{"compound": "Ta3Nb3Mo2", "space_group": "R-3m", "method": "r²SCAN", "bulk elastic modulus [GPa]": 207}
{"compound": "Ni3PdSc4", "space_group": "No. 166", "method": "PBEsol", "remark": "without LO-TO splitting", "highest phonon wavenumber at q = 0 (without LO–TO splitting) [1/cm]": 263}
{"compound": "Mg3AgCu2", "space_group": "P4/mmm", "system": "(110) surface, 6.6 Å film", "method": "PBEsol", "remark": "doubtful", "density of states N(E) averaged over approximately EF ± 0.2 eV [states/eV per atom]": 0.479}
{"compound": "GaPd2Mg", "space_group": "No. 123", "system": "neutral Mg monovacancy, 32-atom simulation cell", "method": "HSE06", "density of states N(E) averaged over approximately EF ± 0.4 eV [states/eV per atom]": 0.303}
{"compound": "Pt4SSe6Te", "space_group": "No. 1", "method": "rVV10", "density of states N(E) averaged over approximately EF ± 0.4 eV [states/eV per atom]": 0.313}
{"compound": "CuCoF6", "space_group": "No. 148", "system": "Rh substitutional on Co, 1 in every 4 substituted", "method": "PBEsol", "remark": "doubtful", "density of states N(E) averaged over approximately EF ± 0.4 eV [states/eV per atom]": 0.646, "spin polarization near the Fermi level [%]": -24.73, "total spin magnetic moment of the cell [μB]": 4.623, "maximum atom-resolved spin moment [μB]": 2.598}
{"compound": "NiPt4Ba2Ge3", "space_group": "No. 115", "system": "neutral Ni-on-Ge antisite defect (4-fold site), 30-atom simulation cell", "method": "LDA", "density of states N(E) averaged over approximately EF ± 0.4 eV [states/eV per atom]": 0.752}
{"compound": "CoCu2GeS4", "space_group": "No. 121", "system": "B substitutional on Ge, 1 in every 4 substituted", "method": "PBEsol+DMFT", "remark": "not the ground state", "maximum long-time d-shell magnetic moment in the paramagnetic phase [μB]": 2.841, "largest equal-time local magnetic moment of any d shell [μB]": 2.901}
{"compound": "AlCu5Pt6", "space_group": "No. 65", "method": "PBEsol", "remark": "without LO-TO splitting", "highest phonon wavenumber at q = 0 (without LO–TO splitting) [1/cm]": 316}
{"compound": "La2ScGe2", "space_group": "P4/mbm", "system": "(100) surface, 7.5 Å film", "method": "HSE06", "density of states N(E) averaged over approximately EF ± 0.2 eV [states/eV per atom]": 0.901}
{"compound": "SrAg2GaSn", "space_group": "I4mm", "system": "In substituting for Ag, 1 in 10", "method": "PBEsol", "density of states N(E) averaged over approximately EF ± 0.4 eV [states/eV per atom]": 0.399}
{"compound": "Bi2PbS4", "space_group": "No. 166", "system": "neutral Bi monovacancy, 28-atom simulation cell", "method": "HSE06", "calculated widest band gap in the vicinity of the Fermi level [eV]": 1.175}
{"compound": "TaO2", "space_group": "P21/c", "system": "(010) surface, 9.6 Å film", "method": "vdW-DF2", "ionization potential [eV]": 5.1}
{"compound": "BaH2At", "space_group": "No. 8", "system": "Se substitutional on At (22-fold site), 1 in every 8 substituted", "method": "HSE06", "calculated widest band gap in the vicinity of the Fermi level [eV]": 3.355, "calculated HOMO-LUMO gap [eV]": 0.000}
{"compound": "Cu2BaS2(001)", "space_group": "No. 62", "system": "20.4 Å thick layer", "method": "r²SCAN", "calculated electronic band gap [eV]": 1.2, "experiment": "bulk Cu2BaS2 (α, Pnma): band gap = 2.3 eV"}
{"compound": "W3TaS7Se", "space_group": "No. 6", "system": "Cl substitutional on S (site 5 of 7), 1 in every 28 substituted", "method": "r2SCAN+D3(BJ)-ATM", "density of states N(E) averaged over approximately EF ± 0.4 eV [states/eV per atom]": 0.190}